DFT results

three-Ga-backed N dangling-bond trap near SiO2 on polar-face GaN, 0.8 Å into the GaN from interface 2, the N face, (000-1), of GaN against SiO2, total charge 0, reaction: N-H → bare N + H on a nearby anion; HISS (remark: one path at one site in one model; not checked against measurements); forward activation energy 1.56 eV; reverse activation energy 0.20 eV; ΔE = E_final − E_initial 1.36 eV
a Si dangling bond (backed by two C and one N) near the interface of nitrided SiO2 on 4H-SiC(11-20), 0.6 Å into the 4H-SiC from interface 2, total charge 0, reaction: Si• + H2O → Si-OH + H; RPBE (remark: one path at one site in one model; the bonds that change differ from those named; an end point may not be fully relaxed; the reactants have a lower arrangement; not checked against measurements); forward activation energy 0.80 eV; ΔE = E_final − E_initial 0.33 eV
O-vacancy defect near the interface of an amorphous Al2O3 film on amorphous InGa3Zn2O8, 0.7 Å into the amorphous Al2O3 from interface 1, total charge 0, reaction: the O vacancy + H2 → 2 H on its cations; HISS (remark: one path at one site in one model; the reactants have a lower arrangement; not checked against measurements); forward activation energy 0.37 eV; ΔE = E_final − E_initial -2.00 eV
As_2O≡Ga• centre near the interface of Al2O3 on cation-terminated In0.5Ga0.5As(001), 0.5 Å into the In0.5Ga0.5As from interface 1, the upper cation-terminated (001) face of In0.5Ga0.5As against Al2O3, total charge 0, reaction: Ga-H → bare Ga + H in a nearby bond; RPBE (remark: one path at one site in one model; the bonds that change differ from those named; not checked against measurements); forward activation energy 1.53 eV
non-defect Ga-O bond near the interface of a-InGa3Zn2O8 covered by a-HfO2, 2.2 Å into the amorphous InGa3Zn2O8 from interface 1, total charge 0, reaction: Ga-O + HF → Ga-F + H-O; RPBE (remark: one path at one site in one model; the bonds that change differ from those named; an end point may not be fully relaxed; more than one step, with one saddle converged; the path dips below its start; not checked against measurements); forward activation energy 1.06 eV
near-interface Si dangling bond backed by three Si, SiO2 on Si(001), 0.7 Å into the Si from interface 2, total charge 0, reaction: Si-H → bare Si + H on a nearby anion; HISS (remark: one path at one site in one model; the same calculation in HSE06 missed its lab check); forward activation energy 2.63 eV; reverse activation energy 0.11 eV; ΔE = E_final − E_initial 2.52 eV
regular In–O bond near the a-Al2O3/bixbyite In2O3(001) interface, 0.6 Å into the bixbyite In2O3 from interface 2, total charge 0, reaction: In-O + H2O → In-OH + H-O; r2SCAN meta-GGA (remark: one path at one site in one model; the reactants have a lower arrangement; not checked against measurements); forward activation energy 0.65 eV; ΔE = E_final − E_initial 0.38 eV
a regular O atom near the interface of amorphous HfO2 on amorphous In3GaZn2O8, 3.4 Å into the amorphous HfO2 from interface 1, total charge +1, reaction: among the atoms of O-H, a step that breaks O-H and forms Zn-O and O-H; HSE06 hybrid DFT (remark: one path at one site in one model; a more direct path may be much lower; not checked against measurements); forward activation energy 1.42 eV; reverse activation energy 1.43 eV
an N vacancy near the interface of Si2N2O on Si(001), 0.2 Å into the Si from interface 1, total charge +2, reaction: H in the N vacancy → the vacancy + H on a nearby anion; HSE06 hybrid DFT (remark: one path at one site in one model; not checked against measurements); forward activation energy 2.20 eV; reverse activation energy 1.81 eV; ΔE = E_final − E_initial 0.38 eV
regular Si-Si bond near the Si4O5N2/Si(001) interface, 0.1 Å into the amorphous Si4O5N2 from interface 2, total charge 0, reaction: Si-Si + HF → Si-F + H-Si; HISS (remark: one path at one site in one model; the reactants have a lower arrangement; not checked against measurements); forward activation energy 1.66 eV; ΔE = E_final − E_initial 0.36 eV
three-Ga-backed N dangling-bond trap near Si3N4 on polar-face GaN, 0.9 Å into the GaN from interface 2, the N face, (000-1), of GaN against Si3N4, total charge 0, reaction: N-H + H′2 → N-H′ + HH′; RPBE (remark: one path at one site in one model; not checked against measurements); forward activation energy 2.10 eV; reverse activation energy 1.38 eV; ΔE = E_final − E_initial 0.72 eV
O vacancy near the interface of a HfO2 and SiO2 bilayer on Si(001), HfO2 outermost, 0.3 Å into the Si from interface 1, the upper (001) face of Si against SiO2, total charge +1, reaction: Si-H-Si → Si-Si + H on a nearby anion; r2SCAN meta-GGA (remark: one path at one site in one model; not checked against measurements); forward activation energy 2.21 eV
non-defect Ga-O bond near the interface of a-In3GaZn2O8 covered by a-Al2O3, 0.4 Å into the amorphous Al2O3 from interface 1, total charge 0, reaction: Ga-O + HF → Ga-F + H-O; HISS (remark: one path at one site in one model; an end point may not be fully relaxed; not checked against measurements); forward activation energy 0.17 eV; reverse activation energy 0.17 eV; ΔE = E_final − E_initial 0.00 eV
Ga dangling bond with two As and one O back-bond near the Al2O3/Ga-terminated GaAs(001) interface, 0.8 Å into the GaAs from interface 1, the upper cation-terminated (001) face of GaAs against Al2O3, total charge 0, reaction: Ga-H + HF → Ga-F + H2; HSE06 hybrid DFT (remark: one path at one site in one model; the start was held apart, and is no minimum; a doubtful saddle; no saddle lies above both ends; not checked against measurements); forward activation energy 0.00 eV
O vacancy near the amorphous SiO2/amorphous InGaZnO4 interface (model 2), 5.3 Å into the amorphous SiO2 from interface 2, total charge +1, reaction: among the atoms of Si-H-Si, a step that breaks O-Si and Si-H and forms Si-Si and O-H; HSE06 hybrid DFT (remark: one path at one site in one model; a more direct path may be much lower; an end point may not be fully relaxed; may include a change elsewhere in the stack; more than one step, with one saddle converged; the path dips below its start; not checked against measurements); forward activation energy 2.74 eV
non-defect Zn-O bond near the interface of a-InGaZn4O7 covered by a-HfO2, 1.9 Å into the amorphous InGaZn4O7 from interface 2, total charge 0, reaction: among the atoms of Zn-O + HF, a step that breaks Zn-O, Zn-F, O-Hf, Hf-O and O-H and forms Zn-F, O-Hf, O-H and Hf-O; HSE06 hybrid DFT (remark: one path at one site in one model; a more direct path may be much lower; may include a change elsewhere in the stack; not checked against measurements); forward activation energy 1.24 eV; reverse activation energy 0.86 eV